ordered GaTe₀.₅S₀.₅, nanosheet by PET-OMAD-S (machine-learned potential) -> maximum phonon frequency at Γ (simulation cell) 305.4 cm⁻¹
ordered PtSe₀.₅S₁.₅, nanosheet by PET-OMat-S (machine-learned potential) -> maximum phonon frequency at Γ (simulation cell) 325.5 cm⁻¹
C₂LiNa₃O₆ in No. 8 by MACE-MPA-0 (machine-learned potential) -> maximum phonon frequency at Γ (simulation cell) 1421 cm⁻¹
Ti2SiO6 in C2 by GGA-PBEsol -> maximum phonon frequency at Γ (simulation cell) 1048 cm⁻¹, E_mix (ref. SiO₂ and TiO₂, both P3221) 4.566 meV atom⁻¹